{"compound": "(111) L12 CoPt3 surface", "system": "8.8 Å thick film", "method": "hybrid DFT (HSE06)", "N(E) within ~0.2 eV of E_F [states/eV per atom]": 0.513, "spin polarisation near the Fermi level [%]": -13.02, "largest on-site spin moment [Bohr magnetons]": 2.537}
{"compound": "SrIn8", "space_group": "I4/mmm", "system": "neutral Sr-on-In antisite (next to 11 In and 1 Sr), 27-atom cell", "method": "DFT (r2SCAN)", "N(E) within ~0.4 eV of E_F [states/eV per atom]": 0.414}
{"compound": "Ti4AuSbN2", "space_group": "P-6m2", "system": "Sb-site Sn, sublattice concentration 1/4", "method": "r2SCAN+SOC", "N(E) within ~0.4 eV of E_F [states/eV per atom]": 0.660}
{"compound": "In2Ga4Te5Se", "system": "neutral Ga-on-In antisite (next to 1 Ga, 2 Se and 1 Te) in a sheet, 36-atom cell", "method": "hybrid DFT (HSE06)", "vertical height h between the lowest and highest atoms [Å]": 5.410, "average outward movement of the atoms coordinating the defect site [Å]": -0.166, "maximum atomic displacement in the host lattice [Å]": 0.200}
{"compound": "(100) BaCuBSe3 surface", "space_group": "C2/m", "system": "15.4 Å thick film", "method": "DFT (r2SCAN)", "E_vac − E_VBM [eV]": 4.0}
{"compound": "TaSn2", "space_group": "I4/mcm", "method": "hybrid DFT (HSE06)", "N(E) within ~0.4 eV of E_F [states/eV per atom]": 0.459}
{"compound": "(10-10) HfZrSn surface", "space_group": "P-62m", "system": "13.3 Å thick film", "method": "DFT (r2SCAN)", "work function [eV]": 3.9}
{"compound": "CsRbAg6Te4", "space_group": "C2/m", "method": "DFT-PBEsol", "bulk modulus K [GPa]": 12}
{"compound": "InGaZnO4", "space_group": "R3m", "system": "Tl substituting for Zn, 1 in 4", "method": "DFT-PBEsol", "substitution energy [eV]": 2.6}
{"compound": "Rb2LiLuCl6", "space_group": "Fm-3m", "system": "neutral Lu vacancy, 40-atom supercell", "method": "DFT (r2SCAN)", "calculated maximum bandgap in the neighbourhood of the Fermi energy [eV]": 3.500, "calculated HOMO-LUMO energy gap ΔE_HL [eV]": 0.000}
{"compound": "(11-20) BaIrPtO6 surface", "space_group": "P312", "system": "10.6 Å thick film", "method": "DFT-PBEsol", "remark": "doubtful: the gap is so narrow that the bands may be crossed or inverted", "calculated energy gap [eV]": 0.0}
{"compound": "Ir7NiSn2Ge2", "space_group": "Cm", "method": "DFT-PBEsol", "volume [Å^3/atom]": 15}
{"compound": "(11-20) Ti4AlSiC2 surface", "space_group": "P-6m2", "system": "4.5 Å thick film", "method": "DFT-PBEsol", "surface energy [J/m²]": 2.7}
{"compound": "ScPdZn4", "space_group": "F-43m", "system": "neutral Sc vacancy, 24-atom cell", "method": "hybrid DFT (HSE06)", "remark": "doubtful", "N(E) within ~0.4 eV of E_F [states/eV per atom]": 0.344}
{"compound": "(010) Sn2Ge3S2Se3 surface", "space_group": "Cm", "system": "4.0 Å thick film", "method": "HSEsol", "calculated minimum vertical band gap [eV]": 1.662}
{"compound": "(100) KGdTe4 surface", "space_group": "P4/nbm", "system": "10.1 Å thick film", "method": "DFT-PBEsol", "net magnetic moment μ [μB/atom]": 1.2}